Simulation summary

crystal, symmetry, case, theory, remark, result, expt.
MgCu2, Fd-3m, -, PET-OMat-S (machine-learned potential), -, wavenumber of the lowest-lying optical phonon at the Brillouin zone centre (negative if imaginary) 100.8 cm⁻¹, -
Br5 Cs1 I1 Pd1 Rb1, "Imm2, no. 44", sheared by +1.5% between the [010] and [100] axes, DFT-r2SCAN, -, average distance from each atom to its closest neighbor 2.804 Å; shortest center-to-vertex distance in the Br coordination polyhedron 2.496 Å; longest Br–neighbour distance in the first coordination sphere 2.530 Å, -
Li1 O3 Ta1, "R3̄c, no. 167", -, DFT-PBEsol, -, lattice parameter along the a axis 5.190 Å; unit-cell edge length c 13.67 Å; crystal density 7.368 g/cm3; average distance from each atom to its closest neighbor 1.974 Å, "a = 5.22, c = 13.763 Å (trigonal); Li1 O3 Ta1 (R3c): density = 7.454 g/cm³"
Ca1 Li1 Sn2, "F4̄3m, no. 216", -, MACE-MPA-0 (machine-learned potential), without LO-TO splitting, highest Γ-point phonon frequency 198 cm⁻¹, -
ZrHfO4, Pmc21, -, PBE+rVV10L, doubtful: it includes the strain energy of another functional's geometry, ΔEf -3.38 eV per atom, -
BiSbTe3, -, sheet, WC, -, theoretical electronic band gap 0.69 eV, -
L21 Ni₂MnGa, -, -, DFT-PBEsol, -, magnetic moment 0.99 μ_B/atom, "saturation moment per atom = 1.04 μB (L21, spontaneous magnetisation at 4.2 or 5 K)"
HfMoN2, P-6m2, -, revPBE, doubtful, average band velocity magnitude at EF 2.719 10⁵ m/s, -
HFeSe2, Pnnm, +2.4% biaxial strain in the (001) plane, DFT-PBEsol, -, V/N 14.1 Å^3/atom, -
Pb3 Zn1, "P6₃/mmc, no. 194", -, MACE-MPA-0 (machine-learned potential), -, ΔEf 0.12 eV per atom, -
Se4 Ti1 Zr1, "P4̄m2, no. 115", -, MACE-MPA-0 (machine-learned potential), -, ΔEf -0.89 eV per atom, -
B2 Mn1, "P6/mmm, no. 191", under biaxial strain of -1.2% in the (112̄0) plane, DFT-PBE, not the ground state, magnetic moment 0.58 μ_B/atom, "unstrained B2 Mn1 (P6/mmm): saturation moment per atom = 0.19 μB (per Mn atom, corrected for Mn3B4 impurity)"
Ag1 Sb2, "P2₁/c, no. 14", -, DFT-PBEsol, -, ΔEf 0.11 eV per atom, -
Ag2 Ni3, "R3̄m, no. 166", -, EAM (force field), -, wavenumber of the lowest-lying optical phonon at the Brillouin zone centre (negative if imaginary) 53.48 cm⁻¹, -
ThCr2Si2-type BaCo2As2, I4/mmm, spins ferromagnetic, DFT-PBEsol, -, magnetic moment 0.20 μ_B/atom, -
Hf3 S1 Se7 Ti1, -, 2D sheet, DFT-PBEsol, -, conduction band minimum below the vacuum level 5.31 eV, -